First-principles data

[MACE-MPA-0 (machine-learned potential)] Hf5In2 (#12), (100) face, film 6.3 angstroms in thickness: surface energy σ = 1.53 J/m²
[LDA] In5AlAs6 (#157), (10-10) face, film 6.4 angstroms in thickness (remark: doubtful: it includes the strain energy of another functional's geometry): surface energy σ = 0.64 J/m²
[r2SCAN] Ti3VC2Sb2 (#156), (11-20) face, film 4.8 angstroms in thickness: surface energy σ = 1.76 J/m²
[PET-MAD-S 1.6 (machine-learned potential)] NaCNS (#62), (110) face, film 9.6 angstroms in thickness: surface energy σ = 0.28 J/m²
[PET-OMAD-S (machine-learned potential)] AgIn2AsSe2 (#119), (100) face, film 8.5 angstroms in thickness: surface energy σ = 0.40 J/m²
[r2SCAN] Ta2NbVN4 (#187), (11-20) face, film 4.3 angstroms in thickness: surface energy σ = 3.29 J/m²
[LDA] TlHfS2F (P21/m), (010) surface, 7.3 Å film (remark: doubtful: it includes the strain energy of another functional's geometry): surface energy σ = 0.54 J/m²
[r2SCAN] CsRbO2Cl (#8), (010) face, film 7.3 angstroms in thickness (remark: doubtful: the cells may differ in a second way, such as a distortion that only some of them made, so their differences needn't come from the stated change): surface energy σ = 0.17 J/m²
[EAM (force field)] NiAu4 (I4/m), (100) surface, 9.5 Å film: surface energy σ = 1.32 J/m²
[HSE06] Sr4Mg3 (#139), (110) face, film 8.6 angstroms in thickness (remark: doubtful: it includes the strain energy of another functional's geometry): surface energy σ = 0.40 J/m²
[PBEsol] Rh2Sn3 (#194), (11-20) face, film 8.3 angstroms in thickness: surface energy σ = 1.23 J/m²
[HSE06] PbTe2 (#140), (100) face, film 10.3 angstroms in thickness (remark: doubtful: it includes the strain energy of another functional's geometry): surface energy σ = 0.26 J/m²
[PBEsol] MgPdAu6 (#139), (100) face, film 4.0 angstroms in thickness: surface energy σ = 1.33 J/m²
[PBEsol] La2Pt6Zn (P-3m1), (0001) surface, 18.2 Å film: surface energy σ = 1.03 J/m²
[HSE06] Co2Pt (C2/m), (100) surface, 11.6 Å film (remark: doubtful: it includes the strain energy of another functional's geometry): surface energy σ = 1.56 J/m²
[r2SCAN+SOC] Au5Cu3 (#123), (110) face, film 10.0 angstroms in thickness (remark: doubtful: it includes the strain energy of another functional's geometry): surface energy σ = 1.29 J/m²